First-principles data

| formula | case | method | remark | result |
|---|---|---|---|---|
| Al(NMe2)3 adsorbed on α-quartz SiO2(0001) with 9.7 geminal silanols per nm² | associative (non-dissociative) adsorption at 0.70 nm⁻² | HSE06-D3//r2SCAN+rVV10 | the same calculation in r2SCAN+rVV10 missed its lab check; counts from the monomer, though the vapour can be largely dimers; at best metastable, as a reacted form is lower in r2SCAN+rVV10 | binding energy to the surface (negative if bound) -0.40 eV |
| CH4 on C-precovered Mo(321) (5.4 C/nm²) | supercell area of 1.11 nm² | RPBE//rev-vdW-DF2 | the same calculation in rev-vdW-DF2 missed its lab check on clean surfaces; the surface itself rearranges; the layer rearranges into a lower form than its reference; the layer has a lower arrangement that the search missed | ΔE_ads (negative for stable adsorption) -0.04 eV |
| SiH3(NEt2) adsorbed on bare monoclinic HfO2(-111) | associative (non-dissociative) adsorption at 0.76 nm⁻² | r2SCAN+rVV10 | not checked against measurements | binding energy to the surface (negative if bound) -1.90 eV |
| adsorbed BH2Cl on Ru(0001) | - | rev-vdW-DF2 | this method missed its lab check | ΔE_ads (negative for stable adsorption) -2.64 eV; formation energy taking BH3(g), HCl(g) and H2(g) as reference states -3.59 eV |